CuC10N2H8I2Cl2 (P-1) was studied in r2SCAN+rVV10, where its electron density of states mass equals 19 m_e, its effective density of conduction states at 300 K equals 2.1e+21 per cm³, its distance to the next conduction band of its spin equals 1.43 eV, its hole density of states mass equals 15 m_e, its effective density of valence states at 300 K equals 1.5e+21 per cm³ and its distance to the next valence band of its spin equals 0.20 eV.
Al4VO7 (Cmcm) was studied in r2SCAN+U, where its mean electron effective mass equals 0.48 electron masses.
BaSnOS (Pbcm) was studied in r2SCAN+rVV10, where its distance to the next valence band equals 0.00 eV.
Within DFT (r2SCAN), La3NpO6Cl3 (P63/m) is found to have an electron mass (in the ab plane) of 20 m_e and an electron mass (along c) of 1.6 m_e.